First-principles data

| compound | symmetry | system | method | result | observed |
|---|---|---|---|---|---|
| TlI-type AgCl | Cmcm | - | DFT-r2SCAN | a-axis lattice constant 3.728 Å; lattice parameter b 11.11 Å; cell parameter along the c axis 3.937 Å; calculated density 5.841 g/cm^3; nearest-neighbor distance averaged over all atoms 2.732 Å; minimum nearest-neighbour distance for Ag 2.732 Å | AgCl (Fm-3m): density = 5.56 g/cm³ (single crystal, 293 K) |
| trigonal yttrium scandium nitride YSc5N6 | P-3m1, no. 164 | biaxially strained by +2.4% in the (0001) plane, cell otherwise fixed | DFT-PBEsol | nearest-neighbor distance averaged over all atoms 2.298 Å; minimum distance from N to its nearest neighbors 2.290 Å; first-shell N bond distance (max.) 2.384 Å | - |
| orthorhombic ordered Sn0.75Si0.25O2 | Cmmm, no. 65 | under biaxial strain of +2% in the (100) plane | DFT-PBE | volume 11.7 Å^3/atom | - |
| BaTaSbO6 | F-43m | - | MACE-MPA-0+D3(BJ) (machine-learned potential) | heat of formation -2.54 eV/atom | - |